{"formula": "orthorhombic AuSnBi2", "sg": "Pmmn", "xc": "r2SCAN+SOC", "remark": "doubtful: it includes the strain energy of another functional's geometry", "formation energy [eV per atom]": 0.05}
{"formula": "trigonal GeSeTe", "sg": "P3m1", "xc": "r2SCAN+D3(BJ)", "formation energy [eV per atom]": -0.01}
{"formula": "orthorhombic ScPdAg", "sg": "Cmcm", "xc": "r²SCAN", "formation energy [eV per atom]": -0.62}
{"formula": "tetragonal Sr2Sb2Te", "sg": "I4/mmm", "xc": "GGA-PBEsol", "formation energy [eV per atom]": -1.04}
{"formula": "tetragonal MgMo4Ir5", "sg": "P4/mmm", "xc": "DFT-LDA", "remark": "doubtful: it includes the strain energy of another functional's geometry", "formation energy [eV per atom]": -0.32}
{"formula": "tetragonal Nb6MoRu", "sg": "I4/mmm", "xc": "vdW-DF3-opt1", "remark": "doubtful: it includes the strain energy of another functional's geometry", "formation energy [eV per atom]": -0.15}
{"formula": "tetragonal PrAu2Si2", "sg": "I4/mmm", "xc": "GGA-PBEsol", "formation energy [eV per atom]": -0.65}
{"formula": "orthorhombic NbNiGe", "sg": "Pnma", "xc": "r2SCAN+rVV10", "formation energy [eV per atom]": -0.55}